Within r2SCAN meta-GGA, amorphous Si₀.₇₄Mg₀.₁₈Ti₀.₀₈O₁.₈₂ (remark: a learned potential made the glass) is found to have a low-frequency dielectric constant of 5.116.

amorphous Ti51Nb39Si10 oxide was studied in r2SCAN+rVV10 (remark: a learned potential made the glass; this method failed its lab check; its conductivities tend to be low), where its κAF at 100 K equals 0.457 W/(m·K), its κAF at 150 K equals 0.640 W/(m·K), its κAF at 200 K equals 0.772 W/(m·K), its κAF at 250 K equals 0.869 W/(m·K), its κAF at 400 K equals 1.03 W/(m·K) and its κAF at 500 K equals 1.09 W/(m·K).

amorphous Se₀.₅₅Ge₀.₂₈Ga₀.₁₇ was studied in r2SCAN+rVV10 (remark: a learned potential made the glass; this method failed its lab check; its conductivities tend to be low), where its κAF at 100 K equals 0.187 W/(m·K), its κAF at 150 K equals 0.203 W/(m·K), its κAF at 200 K equals 0.211 W/(m·K), its κAF at 250 K equals 0.214 W/(m·K), its κAF at 400 K equals 0.218 W/(m·K) and its κAF at 500 K equals 0.219 W/(m·K).

amorphous Al₀.₆₈P₀.₁₄Si₀.₁₁B₀.₀₇O₁.₆₉ was studied in r2SCAN+rVV10 (remark: a learned potential made the glass; this method failed its lab check; its conductivities tend to be low), where its κAF at 600 K equals 1.31 W/(m·K).

Within r2SCAN meta-GGA, amorphous silicon boron oxynitride (Si₀.₆₂B₀.₃₈O₀.₆₅₆N₀.₇₇) (remark: a learned potential made the glass) is found to have a low-frequency dielectric constant of 5.749.

Within r2SCAN+rVV10, amorphous Al35Sn31In20Ga14 oxide (remark: a learned potential made the glass) is found to have a cv (harmonic, 500 K) of 0.549 J/(g K) and a cv (harmonic, 600 K) of 0.571 J/(g K).

Within r2SCAN meta-GGA, amorphous Mn₀.₆B₀.₃₁P₀.₀₉ (remark: a learned potential made the glass) is found to have a density ρ of 5.85 g/cm³.

amorphous Si₀.₇₅Na₀.₁₄Ti₀.₁₁O₁.₇₉ was studied in r2SCAN+rVV10 (remark: a learned potential made the glass), where its density ρ equals 2.403 g/cm³, its Young's modulus (Y) equals 60.311 GPa, its mean cation coordination number equals 4.255, its average bond distance equals 1.796 angstrom and its per-atom formation energy equals -2.949 eV per atom.

Within HSE06 hybrid DFT, amorphous Si₀.₅₆Al₀.₄₄O₁.₇₈ (remark: a learned potential made the glass) is found to have a calculated Eg (with band tails) of 5.827 eV.

Within r2SCAN+rVV10, amorphous zirconium hafnium aluminum oxynitride (Zr₀.₅Hf₀.₃₅Al₀.₁₅O₁.₄₉₇N₀.₂₈₅) (remark: a learned potential made the glass) is found to have a density ρ of 6.801 g/cm³, a Young's modulus (Y) of 157.288 GPa, a mean cation coordination number of 6.037, an average bond distance of 2.102 angstrom and a per-atom formation energy of -3.270 eV per atom.

amorphous Zr₀.₃₇La₀.₃₆Hf₀.₂₇O₁.₈₂ was studied in r2SCAN+rVV10 (remark: a learned potential made the glass), where its optical dielectric constant equals 4.42 and its εs equals 24.6.

amorphous Ta₀.₈₄Ba₀.₁₆Ox was studied in r2SCAN+rVV10 (remark: a learned potential made the glass), where its average Born dynamical charge of barium equals 2.89 e, its average Born dynamical charge of oxygen equals -2.39 e and its average Born dynamical charge of tantalum equals 5.87 e.

Within r2SCAN+rVV10, amorphous hafnium aluminum yttrium oxynitride (Hf₀.₅₆Al₀.₂₄Y₀.₂O₁.₃₆₂N₀.₂₇₉) (remark: a learned potential made the glass; this method failed its lab check; its conductivities tend to be low) is found to have a κAF at 600 K of 0.947 W/(m·K).

amorphous Co₀.₈₄Nb₀.₁₆ was studied in r2SCAN meta-GGA (remark: a learned potential made the glass; some cells are partly ordered), where its cv (harmonic, 500 K) equals 0.377 J/(g K) and its cv (harmonic, 600 K) equals 0.380 J/(g K).

amorphous Si61Al39 oxynitride with 26% N was studied in r2SCAN+rVV10 (remark: a learned potential made the glass), where its optical dielectric constant equals 2.92 and its εs equals 6.82.

amorphous Sn₀.₈Ge₀.₁₄Zn₀.₀₆Ox was studied in r2SCAN+rVV10 (remark: a learned potential made the glass; this method failed its lab check; its conductivities tend to be low), where its κAF at 100 K equals 0.417 W/(m·K), its κAF at 150 K equals 0.556 W/(m·K), its κAF at 200 K equals 0.653 W/(m·K), its κAF at 250 K equals 0.721 W/(m·K), its κAF at 400 K equals 0.828 W/(m·K) and its κAF at 500 K equals 0.861 W/(m·K).